Calculated properties

Q: What does r²SCAN+D3(BJ) give for monoclinic NbW2S5Te [Cm]?
A: The average DOS within approximately ±0.2 eV of the Fermi level is 0.328 states/eV per atom.

Task: estimate the AM05 result for hexagonal Ag3Ge [P6_3/mmc].
Answer: average DOS within approximately ±0.2 eV of the Fermi level 0.273 states/eV per atom

Task: estimate the DFT-r2SCAN result for rhombohedral LuMoN2 [R-3m] (with the lattice vectors of ScMoN2).
Answer: average DOS within approximately ±0.2 eV of the Fermi level 0.330 states/eV per atom and average v_F 5.265 10⁵ m/s

Task: estimate the DFT-PBEsol result for Ti4O5 [I4/m] (+2% biaxial strain in the (001) plane).
Answer: average DOS within approximately ±0.2 eV of the Fermi level 0.489 states/eV per atom, E_strained − E_unstrained 11.31 meV/atom and average in-plane stress (tensile positive) 8.739 GPa

Task: estimate the DFT-PBEsol result for tetragonal Pt3Ni4Cu [I4/mmm] (under 15 GPa).
Answer: average DOS within approximately ±0.2 eV of the Fermi level 1.622 states/eV per atom, spin polarization near the Fermi level -26.80 % and largest local magnetic moment (spin contribution) 0.341 Bohr magnetons

Q: What does DFT-r2SCAN give for hexagonal ordered HgW0.5Mo0.5N2 [P-6m2]?
A: The average DOS within approximately ±0.2 eV of the Fermi level is 0.404 states/eV per atom.

Task: estimate the DFT-r2SCAN result for B2 TiIr.
Answer: average DOS within approximately ±0.2 eV of the Fermi level 1.695 states/eV per atom

Task: estimate the rev-vdW-DF2 result for trigonal HfPt2Se5Te [P3m1] (+1.5% biaxial (0001) strain at constant perpendicular cell length).
Answer: average DOS within approximately ±0.2 eV of the Fermi level 0.142 states/eV per atom

Task: estimate the DFT-PBEsol result for trigonal AgCuBr6 [P312].
Answer: average DOS within approximately ±0.2 eV of the Fermi level 1.165 states/eV per atom

Task: estimate the DFT-HSE06 result for Ta6Mo [I4/mmm] (at 6 GPa).
Answer: average DOS within approximately ±0.2 eV of the Fermi level 0.906 states/eV per atom

Task: estimate the HISS result for NpRh2Ge2 [I4/mmm].
Answer: average DOS within approximately ±0.2 eV of the Fermi level 0.281 states/eV per atom, spin polarization near the Fermi level 2.42 % and largest local magnetic moment (spin contribution) 3.886 Bohr magnetons

Q: What does PBEsol+SOC give for NiCu2 [Cmmm] (on the lattice of NiAu2)?
A: The average DOS within approximately ±0.2 eV of the Fermi level is 1.187 states/eV per atom.